We ran r2SCAN on Na4C4As in R-3m (remark: the magnetic order is undecided) and found that its largest atomic moment is 0.05 μB, its magnetisation is 0.03 T and its size of the spin polarisation at Fermi level is 28 %.
We ran r2SCAN on InNb2O6 in P42/mnm, #136 and found that its energy of formation is -2.54 eV/atom.
When a (111)-oriented surface of CsBaVO4 in Pnma, #62 is calculated with r2SCAN, the surface energy is 0.44 J/m2.
We ran a model fitted to full electron-phonon transport (PBEsol, on bands fitted to HSE06's) on BaAg2O2 in I41/amd (carriers: electrons) and found that its best power factor with electrons, as a mean over directions, by a model fitted to full matrix elements is 3.2 μW/(cm K²).
We ran r2SCANh on IrTa3O9 in P6322, #182 and found that its static permittivity is 36.0.
We ran r2SCAN+U with independent particles and r2SCAN+U's gap, where absorption reaches 1 per μm on CuScO3 in Pnma, #62 (remark: by direct transitions alone, 0.05 eV above the indirect gap) and found that its photon energy at which absorption reaches 1 per μm is 1.38 eV.
When K4Cu3O2(BO3) in Pnma, #62 (temperature: 300) is calculated with Boltzmann equation in r2SCAN+U, the mean width of the phonons, as a share of their frequency, at 300 K by the Boltzmann equation in r2SCAN+U is 6.50 % and the share of the lattice thermal conductivity that is tunnelling between modes at 300 K by the Boltzmann equation in r2SCAN+U is 42.93 %.
We ran r2SCAN on TiNi8Ga3 in P2/m, #10 and found that its density is 8.78 g/cm³, its energy above competing phases is 10 meV/atom, its cohesive energy is 4.59 eV/atom and its states at Fermi level is 0.37 per eV per atom.
We ran r2SCAN on MoSi2 in Fddd, #70 and found that its net moment is 0.00 μB/atom.
When ZrVO3 in R3c, #161 is calculated with r2SCAN+U, the computed least direct gap is 2.17 eV and the computed band gap with spin-orbit coupling is 2.01 eV.
When GaGe2AsH2Cl2 in P3m1, #156 is calculated with r2SCAN+rVV10, the density is 3.48 g/cm³, the energy above competing phases is 67 meV/atom and the cohesive energy is 3.11 eV/atom.
We ran r2SCAN on Ba(IO3)2 in Fdd2, #43 and found that its electronic permittivity by r2SCAN is 3.17.